{"compound": "transition state for diffusion of B into the Si-terminated hexagonal MoSi2(10-11) surface", "system": "B at 1.4 at./nm², between its strongest binding sites on the surface and within 2.15 Å below it", "method": "rev-vdW-DF2", "B height above the topmost atoms of the clean surface [Å]": -1.05, "B–Si NN distance [Å]": 1.93, "B–Mo NN distance [Å]": 2.17, "AIM atomic charge q_B [e]": -1.09}
{"compound": "the transition state for diffusion of B into the Ni/Si-terminated NiSi(010) surface", "system": "axes b < a < c, 1.7 B atoms/nm², between its most stable site up to 2.15 Å deep and that 2.15 to 4.3 Å deep", "method": "rev-vdW-DF2", "remark": "the saddle leads to a state with a displaced host atom", "B height above the topmost atoms of the clean surface [Å]": -2.60, "B–Si NN distance [Å]": 2.02, "B–Ni NN distance [Å]": 2.03, "AIM atomic charge q_B [e]": -0.79}